DFT results

Formula	Symmetry	System	Method	Remark	Result
α-Al2O3 (0001) (hydroxylated, bridging OH: 15.3 nm⁻²)	-	surface O atom (bonded to 2 Al, and to Ti of the adsorbate; level with the adsorbate-free surface's top heavy atom; one of 2 alike) beside the adsorbed product of the step O-H* + O-TiCl3* → (O)2TiCl2* + HCl (earlier: TiCl4 binds at O-H and loses Cl as HCl), coverage 0.73 per nm²	HSE06 ΔSCF on r2SCAN+rVV10 geometries	its lab check passed, but had no case like this; the product may have lower forms	O 1s core-level binding energy (CLBE, from the surface's pre-adsorption vacuum level, aligned to one measured peak) 534.28 eV; O 1s binding energy shift relative to the substrate peak 0.13 eV
reactant complex for gas-phase abstraction from AlH(CH3)2 by atomic bromine to give AlH(CH2)(CH3) and HBr	-	doublet	ωB97X-D3(BJ)	-	distance between the C and H atoms whose bond is broken in the reaction 1.09 Å; C–H Mayer BO (bond cleaved in the reaction) 0.95; Br-H bond distance (bond that forms during the reaction) 3.42 Å; Br-H Mayer bond order (bond formed by the reaction) 0.00
a-InGaZnO (In:Ga:Zn = 3:1:1)	-	H atom (of a hydroxyl; nearest O at 0.982 and 1.97 Å; its O has Ga at 1.99 Å (which has 6 O), In at 2.21 Å (5 O), In at 2.51 Å (6 O)) at interstitial H (charge +1; as a hydroxyl; nearest metals Ga at 2.4 Å, In at 2.6 Å, In at 2.7 Å, Zn at 2.8 Å and In at 3.0 Å)	LAK on r2SCAN geometries	such values missed their lab check, which had only other elements; a learned potential made the glass	C_Q (e²qQ/h) of ²H 0.241 MHz; asymmetry η_Q of the quadrupole coupling tensor 0.10
a-InGaZnO (In:Ga:Zn = 3:1:2)	-	O atom (neighbours Ga at 1.90 Å (which has 4 O), Zn at 1.98 Å (4 O), In at 2.13 Å (5 O); 1.72 Å from the defect) at an O vacancy (charge +2; the missing O was bonded to 3 In and 1 Ga; nearest metals Ga at 2.2 Å, In at 2.3 Å, In at 2.4 Å, In at 2.5 Å and Zn at 3.2 Å), 1 eV broadening, energy scale calibrated to ZnO's measured peak	LAK with a full core hole on r2SCAN geometries	such values missed their lab check; a learned potential made the glass	O K-edge XANES onset energy at σ = 0.25 Mb 532.10 eV; intensity-weighted mean energy of the O K-edge absorption (528–548 eV) 538.11 eV; O K-edge XANES peak energy (peak 1 of 5) 534.7 eV; O K-edge absorption peak energy (2nd of 5 peaks) 537.9 eV; oxygen K-edge NEXAFS peak position (3rd peak out of 5) 540.1 eV; energy of the 4th of 5 peaks in the oxygen K-edge X-ray absorption spectrum 544.2 eV
one Ti interstitial in organosilicate glass (SiCOH) with one CH3 per Si	-	charge 0, mean over cells' lowest sites	r2SCAN+rVV10 on r2SCAN geometries	not checked against measurements; the glass is a bond-switching model	solution energy referenced to bulk Ti 1.73 eV; solution energy referenced to the isolated Ti atom -3.15 eV
sphalerite-type AlN with Mg and Mo occupying 6.25% and 2.08% of the cation sublattice, respectively	-	stress-free, one quasi-random Al44Mg3MoN48 cell	r2SCAN+rVV10	-	effective coordination number of Al 4.0; average bond length l_av of Al 1.891 Å; effective coordination number of Mg 3.9; average bond length l_av of Mg 2.034 Å; effective coordination number of Mo 4.0; average bond length l_av of Mo 1.860 Å
Al0.67Sc0.33N:As (wurtzite, 8.33% of anion sites substituted)	-	stress-free, one quasi-random Al32Sc16N44As4 cell	r2SCAN+rVV10	this method missed its lab check	in-plane optical dielectric constant (perpendicular to c) 5.57; electronic dielectric constant along [0001] 6.04
Mo substituting for Al at the coincidence interface of Al3Sc(111) with Ru(0001)	-	one solute atom per 0.87 nm², matched at 3:13 surface cells, rotated by 16.1°, Ru strained by 2.7% and 2.7%	PBEsol	not checked against measurements; an idealized interface, with no sites tried inside the Ru	min E_seg vs. substitutional solute in bulk Al3Sc (E_seg < 0: segregation favored) -0.15 eV
pristine (110) face of NiAl	-	ordered monolayer of the alcohol C8H18O (R-OH → RO* + ½ H2, R = octyl), 4.33 molecules per nm², 1 per cell	rev-vdW-DF2	-	number of gauche defects in the tails 0 per cell; average number of bonds between adsorbate and surface, N_b 2 per molecule; mean bond length between adsorbate O and surface Al 1.97 Å
reaction Al(dmap)* → Al* + dmap* on Al/Cu-terminated η2-CuAl(001) (axes b < c < a)	-	dmap: 1-dimethylamino-2-propoxide	rev-vdW-DF2	DFT didn't follow the whole path	breaking Al-N bond distance at the TS 2.54 Å; magnitude of the imaginary frequency at the transition state in the rigid-slab approximation 26 cm^-1; net atomic Bader charges summed over the adsorbate in the transition state -0.64 e; ZPE correction to the forward barrier -0.06 eV
diamond cubic Si	Fd-3m	B on Si's site next to interstitial Ni, charge 0, spin 1/2, about Cs symmetry, nucleus: Si with 4 Si at 2.36 to 2.44 Å and 1 Ni at 2.44 Å, 2.44 Å from the atom with the most spin, mean of 2 alike	HSE06	the isotropic part lacks core polarization	isotropic hyperfine constant a(²⁹Si) -7.50 MHz; axial component b of the ²⁹Si hyperfine tensor (A∥ = a + 2b) -3.37 MHz
trigonal ditantalum carbide (Ta2C)	P-3m1	vacancy-mediated migration of germanium, on Ta's site, paired with a vacancy of Ta	RPBE on r2SCAN geometries	not checked against measurements	E_b(solute–vacancy), with E_b > 0 for attraction 1.54 eV
amorphous In-Zn mixed oxide with a molar In-to-Zn ratio of 1:2	-	O atom (neighbours Zn at 1.87 Å (which has 4 O), Zn at 2.06 Å (4 O), In at 2.17 Å (6 O), Zn at 2.18 Å (4 O); 2.55 Å from the defect) at interstitial H (charge -1; as H on metal; nearest metals Zn at 1.6 Å, Zn at 1.7 Å, In at 2.8 Å, Zn at 2.8 Å and Zn at 3.3 Å)	r2SCAN	not checked against measurements; a learned potential made the glass; usually not the lowest form at this charge; without the cell's charged background, about 0.2 eV higher per unit of positive charge; with the core hole its sign may differ	O 1s binding energy shift without final-state effects, relative to the O average in the defect-free film -0.29 eV; change in the atom's initial-state O 1s binding energy on introducing the defect -0.71 eV
NH2 on hexagonal La2O3(0001) fluorinated to 15.0 F per nm²	-	coverage 0.83 per nm², intact	rev-vdW-DF2//r2SCAN+rVV10	not checked against measurements; one of several forms of this termination; the surface is metastable, as it has a lower form	adsorption energy E_ads (negative = exothermic) -0.68 eV
bare (111) slab of bixbyite-phase In2O3	-	C atom (bonded to 2 H, O and C) of intact adsorbed EtOH, coverage 0.56 per nm²	r2SCAN+rVV10	-	length of the C–H bond 1.09 Å; length of the C–O bond 1.44 Å; length of the C–C bond 1.51 Å; vertical distance above the highest heavy atom of the adsorbate-free surface 2.2 Å
wurtzite aluminium nitride	-	zinc–vacancy defect pair (Zn_{Al}–V_{Al}), charge 0, spin 1, about Cs symmetry, nucleus: N with 3 Al at 1.88 to 1.90 Å, 3.55 Å from the atom with the most spin, mean of 2 alike	r2SCAN on HSE06 geometries	the ground state is unsure; may be spin-contaminated	C_Q(¹⁴N) 5.64 MHz; local spin population from Voronoi analysis 0.818 electrons
amorphous TiSi2O6	-	one NH3 molecule, at one cell's bottleneck, in a ring of 5 Ti, 7 Si and 12 O atoms, centred 1.95 Å from the nearest atom of the undisturbed glass, closest contact H to O 2.20 Å	PBE0-D3(BJ) on r2SCAN+rVV10 geometries	not checked against measurements; a learned potential made the glass; a lower path may be missing	permeation barrier (highest point on the lowest-barrier path through the glass, relative to the free gas) 0.15 eV; activation energy for diffusion, from the most stable site to the top of the easiest path through the glass 1.24 eV
abstraction Al(CH3CH(CH3)O)(CH3)2 + O → Al(CH3CH(CH2)O)(CH3)2 + OH in the gas phase	-	-	ωB97X-D3(BJ)	-	C–H bond distance (reacting bond, first reactant) 1.10 Å; Mayer's bond order for the reacting carbon-hydrogen bond in the first-listed reactant 0.97; Hirshfeld charge of Al in the first reactant 0.61 e; q(C) at the reaction center of reactant 1 (Hirshfeld) -0.12 e
hafnium zirconate (HfZrO4)	Pc	nitrogen-on-oxygen substitution (N_{O}), on the O site with 1 Hf + 2 Zr neighbours at a mean 2.11 Å, net spin 0 μB at charge +3 and 1 μB at charge +2, in a metastable form at charge +2	HSE06	it has rearranged away from the named sites	(3+/2+) thermodynamic transition level above the valence band edge 1.75 eV; (3+/2+) thermodynamic transition level below the conduction band edge 3.87 eV
transition state of the gas-phase protolysis W((CH3)3CN)2(N(CH3)2)2 + CH3OH → W((CH3)3CN)2(N(CH3)2)(CH3O) + HN(CH3)2	-	singlet path	ωB97X-D3(BJ)	-	H···N separation in the nascent bond 1.40 Å; H–N Mayer bond order (forming bond) 0.33
gas-phase dissociative electron attachment e⁻ + Y(OH)(OiPr)2 → Y(OH)(OiPr)⁻ + OiPr	-	-	B2GP-PLYP-D3(BJ)//ωB97X-D3(BJ)	not checked against measurements	thermodynamic threshold (T = 0 K) 4.10 eV
the reaction TiCpCl3* → TiCpCl2* + Cl* on Si-terminated C54-TiSi2(111) precovered with 13.9 H per nm²	-	1.36 nm² cell	harmonic transition-state theory on RPBE//rev-vdW-DF2	the surface itself rearranges; may include a further rebuilding of the surface; may be too fast, as any rise to the separated fragments isn't counted; the reactant is unbound in this method, so this means little	log₁₀ of the forward rate constant k_f (s⁻¹) at 200 °C -2.4; log₁₀ of the forward rate constant k_f (s⁻¹) at 300 °C 0.0; log₁₀ of the forward rate constant k_f (s⁻¹) at 400 °C 1.8
bare β-Ga2O3(010)	-	ordered monolayer of the amine C18H39N (R-NH2 → RNH2*, R = octadecyl), 1.46 molecules per nm², 1 per cell	rev-vdW-DF2	not checked against measurements; the uncoated surface has a lower, rebuilt form	monolayer formation energy per molecule from the uncoated substrate and the vapor (negative values favorable) -3.34 eV; reaction energy per unit area relative to the uncoated surface and gas-phase molecules (negative = favorable) -4.9 eV/nm²
hexagonal pentatitanium trisilicide (Ti5Si3)	P6_3/mcm	iridium-on-titanium substitution (Ir_{Ti}), the lowest of the inequivalent sites	r2SCAN	not checked against measurements	Ir impurity formation energy, referenced to bulk Ir and bulk Ti -0.04 eV
H2O2/NH3(aq) oxidation of the Si-H bond of Si(OH)-H at the edge of an H-passivated 10-Si-atom cage cut from bulk silicon, mimicking (100) silicon	-	3 further explicit waters, etchant at 1 mol/L, its parts already together, multistep oxidation	ωB97M-V/C-PCM//B3LYP-D4	this method missed its lab check	G_rel of the reactant complex (RC) at 25 °C, with the infinitely separated reactants set to zero 24.6 kJ mol⁻¹; ΔG‡(TS1) vs. separated reactants (Si–O formation + H transfer, 25 °C) 44.9 kJ mol⁻¹; ΔG_IM relative to the sum of the isolated reactants (adduct intermediate, T = 25 °C) 33.8 kJ mol⁻¹; Gibbs free energy of the product complex relative to the separated reactants at 25 °C -412.1 kJ mol⁻¹
wurtzite gallium mononitride	P6_3mc	nitrogen-on-gallium antisite (N_{Ga}), charge -2, spin 1, about C1 symmetry, nucleus: Ga with 4 N at 1.91 to 1.93 Å, 2.69 Å from the atom with the most spin	r2SCAN on HSE06 geometries	the state is in doubt; the ground state is unsure; the isotropic part lacks core polarization; in a test radical the isotropic part was over 25% off the all-electron value	isotropic hyperfine parameter a(⁶⁹Ga) 163 MHz; b(⁶⁹Ga) (axial hf term, A∥ = a + 2b) 11.7 MHz
magnesium-doped ZrO2, antipolar orthorhombic phase (Pbca), 6.25% of cation sites doped, 3.12% of oxygen sites vacant as compensation	-	clamped to the polar phase's (111) plane at +2% biaxial strain, in its own lowest orientation, one quasi-random Zr30Mg2O62 cell	HSE06 on r2SCAN+rVV10 geometries	not checked against measurements	calculated band gap E_g (counting any defect levels) 5.14 eV
Si2CN4	Aea2	Cd on C's site, with the pure elements as reservoirs	r2SCAN with HSE06 band edges	not converged with the cell's size; not checked against measurements	defect formation energy E^f for a mid-gap Fermi level 3.70 eV; energetically most favorable charge state, Fermi level halfway between VBM and CBM 0.00 e
Pb/InSe monolayer with one upper-face Se monovacancy (one Pb atom, no substrate)	-	where it lands from above, in a periodic sheet of 63 atoms	HSE06+rVV10 on r2SCAN+rVV10 geometries	-	HOMO level, with the atom-side vacuum level as zero -5.70 eV; lowest unoccupied level relative to vacuum on the atom side -4.63 eV
the aqueous cleavage of the Hf-N bond of HfF3-NH2 (a cluster model of the oxidised surface of a nitride of Hf) by H3PO4	-	3 further explicit waters, etchant at 1 mol/L, a path on which the metal first binds the new group	LC-ωPBE-D3(BJ)/SMD//B3LYP-D4	this method missed its lab check; includes the metal's uptake of water; the metal may hold too few waters	G_rel of the reactant complex (RC) at 25 °C, with the infinitely separated reactants set to zero -158.9 kJ mol⁻¹; G(TS1) − G(separated reactants) for Hf–O formation at 25 °C -131.7 kJ mol⁻¹; ΔG(separated reactants → intermediate) at 25 °C, with the bond still intact and a new ligand other than water on the metal -195.6 kJ mol⁻¹; Gibbs free energy of TS2 (Hf–N bond cleavage) relative to the separated reactants at 25 °C -139.9 kJ mol⁻¹; Gibbs free energy of the product complex relative to the separated reactants at 25 °C -213.8 kJ mol⁻¹
cubic metallic silver (Ag)	Fm-3m	manganese–vacancy defect pair (Mn_{Ag}–V_{Ag}), in the lowest form on its migration path	RPBE	a rival form or path lies close; the same calculation in PBEsol missed its lab check	lowest eigenvalue of the elastic dipole tensor (positive for lattice expansion) -3.4 eV; middle principal value of the elastic dipole tensor P_ij (positive = expands the crystal) -3.2 eV; largest principal value of the elastic dipole tensor (positive for lattice expansion) -3.2 eV
amorphous In-Zn mixed oxide with a molar In-to-Zn ratio of 5:1	-	O atom (of a hydroxyl; neighbours In at 2.11 Å (which has 6 O), In at 2.25 Å (5 O), In at 2.26 Å (6 O); H at 0.982 Å; 0.98 Å from the defect) at interstitial H (charge -1; as a hydroxyl; nearest metals Zn at 2.2 Å, In at 2.3 Å, In at 2.6 Å, In at 2.8 Å and In at 3.4 Å)	HSE06 on r2SCAN geometries	such values missed their lab check; a learned potential made the glass; it may ionize in a larger cell; metals trap two of the electrons, and in HSE06 such forms are almost never as stable as charge +1	¹⁷O quadrupole coupling constant (C_Q) -5.04 MHz; asymmetry η_Q of the quadrupole coupling tensor 0.58